DFT results

r2SCAN predicts that the 14 O atoms (those within 4 Å of the defect) at an O vacancy holding one H (charge +1; as H on metal; the missing O was bonded to 3 In; nearest metals In at 2.0 Å, In at 2.3 Å, In at 2.5 Å, Zn at 3.6 Å and In at 3.7 Å) in amorphous oxide with a metal composition of In:Ga:Zn = 3:1:2 (remark: not checked against measurements; a learned potential made the glass; without the cell's charged background, about 0.2 eV higher per unit of positive charge) has an initial-state ⟨EB(defect) − EB(no defect)⟩ for the O 1s level of the same atoms of -0.02 eV.
r2SCAN gives the 10 non-hydroxyl O atoms (those within 4 Å of the defect) at interstitial H (charge +1; as a hydroxyl; nearest metals Zn at 2.5 Å, In at 2.6 Å, Ga at 3.0 Å, In at 3.0 Å and In at 3.2 Å) in amorphous InGaZnO4 (remark: not checked against measurements; a learned potential made the glass; includes a lasting rearrangement of the glass; without the cell's charged background, about 0.2 eV higher per unit of positive charge) an initial-state ⟨EB(defect) − EB(no defect)⟩ for the O 1s level of the same atoms of -0.03 eV.
r2SCAN gives the 12 non-hydroxyl O atoms (those within 4 Å of the defect) at interstitial H (charge -1; as a hydroxyl; nearest metals Ga at 2.4 Å, Zn at 2.5 Å, Zn at 2.5 Å, Zn at 2.7 Å and Ga at 2.7 Å) in amorphous In-Ga-Zn oxide (In:Ga:Zn = 1:3:2) (remark: not checked against measurements; a learned potential made the glass; metals trap two of the electrons, and in HSE06 such forms are almost never as stable as charge +1; includes a lasting rearrangement of the glass; without the cell's charged background, about 0.2 eV higher per unit of positive charge) an initial-state ⟨EB(defect) − EB(no defect)⟩ for the O 1s level of the same atoms of -0.08 eV.
r2SCAN gives the 13 non-hydroxyl O atoms (those within 4 Å of the defect) at interstitial H (charge +1; as a hydroxyl; nearest metals Ga at 2.4 Å, Zn at 2.6 Å, In at 2.6 Å, Ga at 3.1 Å and Ga at 3.5 Å) in amorphous oxide with a metal composition of In:Ga:Zn = 1:1:4 (remark: not checked against measurements; a learned potential made the glass; without the cell's charged background, about 0.2 eV higher per unit of positive charge) an initial-state ⟨EB(defect) − EB(no defect)⟩ for the O 1s level of the same atoms of 0.14 eV.
PBEsol on HSE06 geometries gives the model's 5 O atoms bonded to two In and one Ga in the amorphous InGaZnO4 in a stack of amorphous Al2O3 on an amorphous InGaZnO4 substrate (remark: atoms' shifts narrowly missed their lab check; one small model of the interface) an average O 1s binding-energy shift in the initial-state approximation, referenced to the mean of the oxygen atoms inside the amorphous InGaZnO4 of -0.40 eV, an initial-state O 1s XPS shift (minimum, referenced to the average peak position inside the amorphous InGaZnO4 film) of -0.69 eV and a maximum initial-state O 1s binding energy minus the corresponding average inside the amorphous InGaZnO4 of 0.11 eV.
r2SCAN gives the 108 O atoms in amorphous Ga2O3 (a-Ga2O3) (non-defective cell, melt-quench realization 3) (remark: not checked against measurements; a learned potential made the glass) an initial-state contribution to the oxygen 1s binding-energy shift, averaged over the 96 atoms bonded to 3 Ga and referenced to the average of all oxygen atoms of -0.01 eV and an initial-state contribution to the oxygen 1s binding-energy shift, averaged over the 11 atoms bonded to 4 Ga and referenced to the average of all oxygen atoms of 0.16 eV.
r2SCAN predicts that the 14 O atoms (those within 4 Å of the defect) at an O vacancy holding one H (charge -1; as H on metal; the missing O was bonded to 3 In and 1 Ga; nearest metals Ga at 2.3 Å, In at 2.3 Å, In at 2.4 Å, In at 2.5 Å and Zn at 3.1 Å) in amorphous oxide with a metal composition of In:Ga:Zn = 1:2:1 (remark: not checked against measurements; a learned potential made the glass; it may ionize in a larger cell; metals trap two of the electrons, and in HSE06 such forms are almost never as stable as charge +1; includes a lasting rearrangement of the glass; without the cell's charged background, about 0.2 eV higher per unit of positive charge) has an initial-state ⟨EB(defect) − EB(no defect)⟩ for the O 1s level of the same atoms of -0.14 eV.
PBEsol on HSE06 geometries gives the model's 2 O atoms bonded to three Ga and one Zn in the amorphous InGa3Zn2O8 in a stack of amorphous Al2O3 on an amorphous InGa3Zn2O8 substrate (remark: atoms' shifts narrowly missed their lab check; one small model of the interface) an average O 1s binding-energy shift in the initial-state approximation, referenced to the mean of the oxygen atoms inside the amorphous InGa3Zn2O8 of 0.50 eV, an initial-state O 1s XPS shift (minimum, referenced to the average peak position inside the amorphous InGa3Zn2O8 film) of 0.11 eV and a maximum initial-state O 1s binding energy minus the corresponding average inside the amorphous InGa3Zn2O8 of 0.88 eV.
PBEsol on HSE06 geometries predicts that the model's 2 O atoms bonded to two Al in the amorphous Al2O3 in a stack of Al2O3 on the As-terminated (001) face of GaAs (remark: atoms' shifts narrowly missed their lab check; one small model of the interface) has an average O 1s binding-energy shift in the initial-state approximation, referenced to the mean of the oxygen atoms inside the amorphous Al2O3 of -1.31 eV, an initial-state O 1s XPS shift (minimum, referenced to the average peak position inside the amorphous Al2O3 film) of -1.58 eV and a maximum initial-state O 1s binding energy minus the corresponding average inside the amorphous Al2O3 of -1.04 eV.
r2SCAN gives the 10 O atoms (those within 4 Å of the defect) at interstitial H (charge -1; as H on metal; nearest metals Zn at 1.7 Å, In at 2.3 Å, In at 2.4 Å, In at 2.5 Å and In at 3.0 Å) in amorphous In-Ga-Zn oxide (In:Ga:Zn = 4:1:1) (remark: not checked against measurements; a learned potential made the glass; usually not the lowest form at this charge; includes a lasting rearrangement of the glass; without the cell's charged background, about 0.2 eV higher per unit of positive charge) an initial-state ⟨EB(defect) − EB(no defect)⟩ for the O 1s level of the same atoms of 0.30 eV.
PBEsol on HSE06 geometries gives the model's 4 O atoms bonded to three Hf and one Al in the amorphous HfO2 in a stack of amorphous HfO2 on amorphous Al2O3 (remark: atoms' shifts narrowly missed their lab check; one small model of the interface) an average O 1s binding-energy shift in the initial-state approximation, referenced to the mean of the oxygen atoms inside the amorphous HfO2 of 0.18 eV, an initial-state O 1s XPS shift (minimum, referenced to the average peak position inside the amorphous HfO2 film) of 0.03 eV and a maximum initial-state O 1s binding energy minus the corresponding average inside the amorphous HfO2 of 0.26 eV.
r2SCAN predicts that the 12 O atoms (those within 4 Å of the defect) at an O vacancy (charge +2; the missing O was bonded to 3 In; nearest metals In at 2.3 Å, In at 2.5 Å, In at 2.6 Å, In at 2.6 Å and Ga at 3.5 Å) in a-InGaO (In:Ga = 3:1) (remark: not checked against measurements; a learned potential made the glass; without the cell's charged background, about 0.2 eV higher per unit of positive charge) has an initial-state ⟨EB(defect) − EB(no defect)⟩ for the O 1s level of the same atoms of 0.09 eV.
r2SCAN predicts that the 96 O atoms in amorphous In-Ga-Zn oxide (In:Ga:Zn = 4:2:3) (defect-free, quenched sample 2) (remark: not checked against measurements; a learned potential made the glass) has an initial-state contribution to the oxygen 1s binding-energy shift, averaged over the 6 atoms bonded to 4 In and referenced to the average of all oxygen atoms of -0.03 eV, an initial-state O 1s core-electron binding energy (CEBE) relative to the mean of all O atoms, averaged across the 6 with bonds to 1 In and 2 Ga of 0.29 eV, an average O 1s binding energy of the 3 atoms bound to 1 In, 2 Ga and 1 Zn relative to that of all O atoms (initial-state approximation) of 0.36 eV, an average O 1s binding energy of the 9 atoms bound to 1 In, 1 Ga and 1 Zn relative to that of all O atoms (initial-state approximation) of -0.17 eV and an average O 1s binding energy of the 5 atoms bound to 1 In, 1 Ga and 2 Zn relative to that of all O atoms (initial-state approximation) of 0.15 eV.
r2SCAN gives the 21 O atoms (those within 4 Å of the defect) at an O vacancy holding two H (charge 0; as two H on metals; the missing O was bonded to 2 In and 1 Zn; nearest metals In at 2.1 Å, In at 2.1 Å, Zn at 2.2 Å, In at 3.2 Å and Zn at 3.2 Å) in amorphous In-Ga-Zn oxide (In:Ga:Zn = 5:1:3) (remark: not checked against measurements; a learned potential made the glass) an initial-state ⟨EB(defect) − EB(no defect)⟩ for the O 1s level of the same atoms of -0.12 eV.
r2SCAN gives the 13 O atoms (those within 4 Å of the defect) at an O vacancy holding one H (charge +1; as H on metal; the missing O was bonded to 1 In and 3 Ga; nearest metals Ga at 1.8 Å, In at 2.0 Å, Ga at 2.5 Å, Ga at 2.7 Å and Ga at 3.0 Å) in a-InGaO (In:Ga = 1:1) (remark: not checked against measurements; a learned potential made the glass; without the cell's charged background, about 0.2 eV higher per unit of positive charge) an initial-state ⟨EB(defect) − EB(no defect)⟩ for the O 1s level of the same atoms of 0.12 eV.
PBEsol on r2SCAN geometries predicts that the model's 48 O atoms bonded to four Hf in the monoclinic HfO2(010) in a stack of W(110)–monoclinic HfO2(010)–W(110) junction with O added at an areal density of 5.6 nm⁻² (remark: atoms' shifts narrowly missed their lab check; one small model of the interface; the shift's zero is unsure by a few tenths of an eV) has an average oxygen 1s binding-energy shift without final-state effects, measured from the mean line position in monoclinic HfO2(010) at a distance of 3 to 5.5 Å from the metal of 0.25 eV, a lowest oxygen 1s binding-energy shift excluding final-state screening, referred to the average photoemission line in monoclinic-phase HfO2(010) between 3 and 5.5 Å from the metal of -0.02 eV and a highest initial-state ΔEB(O 1s) relative to the mean EB between 3 and 5.5 Å from the metal in monoclinic HfO2(010) of 0.59 eV.
r2SCAN gives the 12 O atoms (those within 4 Å of the defect) at an O vacancy holding one H (charge -1; as H on metal; the missing O was bonded to 1 In and 2 Ga; nearest metals Ga at 1.8 Å, Ga at 1.8 Å, In at 2.1 Å, Ga at 3.6 Å and Ga at 3.6 Å) in amorphous oxide with a metal composition of In:Ga:Zn = 2:3:1 (remark: not checked against measurements; a learned potential made the glass; it may ionize in a larger cell; metals trap two of the electrons, and in HSE06 such forms are almost never as stable as charge +1; without the cell's charged background, about 0.2 eV higher per unit of positive charge) an initial-state ⟨EB(defect) − EB(no defect)⟩ for the O 1s level of the same atoms of -0.12 eV.
r2SCAN predicts that the 10 non-hydroxyl O atoms (those within 4 Å of the defect) at interstitial H (charge -1; as a hydroxyl; nearest metals In at 2.6 Å, Zn at 2.6 Å, In at 2.6 Å, Zn at 2.7 Å and In at 2.9 Å) in amorphous In-Zn oxide (In:Zn = 1:1) (remark: not checked against measurements; a learned potential made the glass; it may ionize in a larger cell; metals trap two of the electrons, and in HSE06 such forms are almost never as stable as charge +1; without the cell's charged background, about 0.2 eV higher per unit of positive charge) has an initial-state ⟨EB(defect) − EB(no defect)⟩ for the O 1s level of the same atoms of 0.09 eV.
r2SCAN gives the 20 non-hydroxyl O atoms (those within 4 Å of the defect) at an O vacancy holding two H (charge +2; as one H on metal and a hydroxyl; the missing O was bonded to 1 In and 3 Ga; nearest metals Ga at 1.9 Å, Ga at 2.2 Å, Ga at 2.3 Å, In at 2.5 Å and Ga at 3.6 Å) in a-InGaO (In:Ga = 1:5) (remark: not checked against measurements; a learned potential made the glass; without the cell's charged background, about 0.2 eV higher per unit of positive charge) an initial-state ⟨EB(defect) − EB(no defect)⟩ for the O 1s level of the same atoms of 0.29 eV.
r2SCAN predicts that the 12 O atoms (those within 4 Å of the defect) at an O vacancy (charge +2; the missing O was bonded to 1 Ga and 2 Zn; nearest metals Ga at 1.8 Å, Zn at 2.1 Å, Zn at 2.2 Å, Ga at 3.2 Å and Zn at 3.5 Å) in a-GaZnO (Ga:Zn = 1:1) (remark: not checked against measurements; a learned potential made the glass; without the cell's charged background, about 0.2 eV higher per unit of positive charge) has an initial-state ⟨EB(defect) − EB(no defect)⟩ for the O 1s level of the same atoms of 0.13 eV.
r2SCAN gives the 11 O atoms (those within 4 Å of the defect) at an O vacancy (charge +2; the missing O was bonded to 1 Ga and 3 Zn; nearest metals Zn at 2.0 Å, Zn at 2.5 Å, Zn at 2.7 Å, Ga at 2.8 Å and Ga at 3.1 Å) in amorphous oxide with a metal composition of In:Ga:Zn = 1:3:6 (remark: not checked against measurements; a learned potential made the glass; includes a lasting rearrangement of the glass; without the cell's charged background, about 0.2 eV higher per unit of positive charge) an initial-state ⟨EB(defect) − EB(no defect)⟩ for the O 1s level of the same atoms of -0.17 eV.
r2SCAN gives the 17 non-hydroxyl O atoms (those within 4 Å of the defect) at an O vacancy holding two H (charge +2; as one H on metal and a hydroxyl; the missing O was bonded to 3 In; nearest metals In at 2.1 Å, In at 2.1 Å, In at 2.3 Å, In at 3.4 Å and In at 3.6 Å) in a-InZnO (In:Zn = 5:1) (remark: not checked against measurements; a learned potential made the glass; includes a lasting rearrangement of the glass; without the cell's charged background, about 0.2 eV higher per unit of positive charge) an initial-state ⟨EB(defect) − EB(no defect)⟩ for the O 1s level of the same atoms of 0.14 eV.
r2SCAN predicts that the 12 O atoms (those within 4 Å of the defect) at an O vacancy (charge 0; the missing O was bonded to 3 In and 1 Zn; nearest metals In at 1.8 Å, Zn at 1.8 Å, In at 2.2 Å, In at 2.9 Å and Zn at 3.7 Å) in amorphous oxide with a metal composition of In:Ga:Zn = 1:1:2 (remark: not checked against measurements; a learned potential made the glass) has an initial-state ⟨EB(defect) − EB(no defect)⟩ for the O 1s level of the same atoms of -0.02 eV.
r2SCAN gives the 13 non-hydroxyl O atoms (those within 4 Å of the defect) at interstitial H (charge -1; as a hydroxyl; nearest metals Ga at 2.4 Å, Zn at 2.4 Å, Ga at 2.7 Å, Ga at 2.9 Å and Ga at 2.9 Å) in a-GaZnO (Ga:Zn = 2:1) (remark: not checked against measurements; a learned potential made the glass; metals trap two of the electrons, and in HSE06 such forms are almost never as stable as charge +1; includes a lasting rearrangement of the glass; without the cell's charged background, about 0.2 eV higher per unit of positive charge) an initial-state ⟨EB(defect) − EB(no defect)⟩ for the O 1s level of the same atoms of 0.04 eV.